r²SCAN gives ZnPd₄Mg₂Y (R3̄m) a mean Bader charge (Y) of 1.70 e, a mean Bader charge (Mg) of 1.56 e, a mean Bader charge (Pd) of -1.29 e and a mean Bader charge (Zn) of 0.32 e.

r²SCAN predicts that Pt₂Ni₅Fe (I4/mmm) has a sizes of spin moments (with spin-orbit coupling, Fe) of 3.20 μB, a sizes of spin moments (with spin-orbit coupling, Ni) of 0.84 μB, a sizes of spin moments (with spin-orbit coupling, Pt) of 0.22 μB and a net spin moment (with spin-orbit coupling) of 7.33 μB per formula unit.

r²SCAN gives Pt₁₂IrRh₃ (P4/mmm) a formation energy of 0.0 eV/atom.

r²SCAN gives Li3AgHg (C2/c) a unscreened plasma energy of free electrons of 6.43 eV, a least unscreened plasma energy over polarisations of 5.74 eV, a lowest plasmon of 7.41 eV, a plasmonic quality −ε1/ε2 at 633 nm of 1.6, a sunlight absorbed by an opaque piece of 19 % and a daylight through a 10 nm film of 40 %.

r²SCAN predicts that PdLu₂BaO₅ (P4/mbm) has a r2SCAN gap without the coupling of 2.32 eV.

r2SCAN+rVV10 predicts that ditellurium iodide (Te₂I) (Pnma) has an electrons per atom (filled shells, Te 5s) of 1.9, a band centre from the valence band top (filled shells, Te 5s) of -11.36 eV, an electrons per atom (filled shells, Te 5p) of 3.9, a band centre from the valence band top (filled shells, Te 5p) of -3.15 eV, an electrons per atom (filled shells, I 5p) of 5.3 and a band centre from the valence band top (filled shells, I 5p) of -2.23 eV.

r²SCAN predicts that Ru2MnGa (P4/mmm) has a volume of 13 Å³/atom.

r²SCAN gives Rh2O3(II)-type aluminum(III) oxide an electrons per atom (filled shells, Al 3p) of 0.7, a band centre from the valence band top (filled shells, Al 3p) of -3.80 eV, an electrons per atom (filled shells, O 2p) of 5.2 and a band centre from the valence band top (filled shells, O 2p) of -2.60 eV.

r²SCAN predicts that NbSr₂Li₃N₄ (Pnnm) has an electron effective mass of 0.85 m_e.

HSE predicts that NaMnVO4 (Pnma) has a sizes of the largest moments within atomic spheres (Mn) of 4.16 μB.

r²SCAN gives CPO₂NF₂ (I4̄) a r2SCAN gap without the coupling of 6.61 eV.

r2SCAN+U gives Ni₂GdO₄ (C2/c) a bulk over shear modulus of 2.40, a longitudinal sound speed of 5.97 km/s, a transverse sound speed of 3.09 km/s, a mean sound speed of 3.46 km/s, a Debye temperature of 461 K and a minimum lattice thermal conductivity of 1.4 W/(m K).

r²SCAN predicts that Sr2RhO4 (I4/mmm) has a magnetic moment of 0.2 μB/atom.

r²SCAN gives BiEu₂S₄ (Pnma) a log moment slope with log volume of 0.05 and a hydrostatic bulk modulus of 62.5 GPa.

r2SCAN+rVV10 gives (C₆H₈N₂)(C₆I₂F₄) (P1̄) a field gradient Vzz (N) of -9.12 ×10²¹ V/m², a field gradient's asymmetry (N) of 0.42, a quadrupole coupling size (N) of 4.51 MHz, a highest NQR line (N) of 3.85 MHz, a field gradient Vzz (I) of 130 ×10²¹ V/m² and a field gradient's asymmetry (I) of 0.05.

r²SCAN gives SiO2 (I4/mcm) an electrons per atom (filled shells, Si 3p) of 0.9, a band centre from the valence band top (filled shells, Si 3p) of -4.77 eV, an electrons per atom (filled shells, O 2p) of 5.2 and a band centre from the valence band top (filled shells, O 2p) of -2.88 eV.